Simulation summary

PET-OMat-S (machine-learned potential) predicts that Zn2Cu3Ge [R-3m] has a min. optical phonon freq. at Γ (imag. as negative) of -41.34 cm^-1.
PBEsol predicts that CaMg<sub>3</sub>La<sub>2</sub> [P4/mmm] has a volume of 30.0 Å³ per atom.
r2SCAN+rVV10 gives Sn2HfTe6 [C2/m] a min. optical phonon freq. at Γ (imag. as negative) of 19.04 cm^-1.
HSE06 gives MgMnPt<sub>2</sub> [Pmmm] a magnetic moment per atom of 0.00 Bohr magnetons per atom.